Computed values

Task: estimate the rev-vdW-DF2 result for the reaction Ni(tmeda)(C2H5)Cl* → Ni(tmeda)(C2H4)Cl* + H* on Ni(111) (tmeda: tetramethylethylenediamine) (remark: this method missed its lab check).
Answer: forward activation barrier from the adsorbed reactant 0.57 eV

Task: estimate the RPBE//rev-vdW-DF2 result for Al(CH$_3$)$_3$(a) → Al(CH$_3$)$_2$(a) + CH$_3$(a) on Mo(110) precovered with 2.9 × 10¹⁴ (CH$_3$)$_3$CN/cm² (slab cell with a surface area of 1.75 nm²) (remark: an adsorbed state may be short-lived; the reactant is unbound in this method, so this means little).
Answer: forward activation barrier from the adsorbed reactant 0.04 eV